Q: What does DFT-r2SCAN give for magnesium gallium tin nitride (MgGa$_2$SnN$_4$) (space group I-42m)?
A: The hole mass (harmonic mean over directions) is 0.420 m_e.

Task: estimate the DFT-HSE06 result for CoGa2Se4 (space group I-42m) (+0.75% biaxial strain in the (001) plane).
Answer: strain normal to the (001) plane -0.706 %

Q: What does HISS give for cesium chloride (CsCl$_2$) (space group C2/m)?
A: The volume is 42.9 Å³/atom.

Task: estimate the PET-OMat-S (machine-learned potential) result for molybdenum silicide (Mo$_5$Si) (space group Cmmm).
Answer: energy of formation -0.06 eV/atom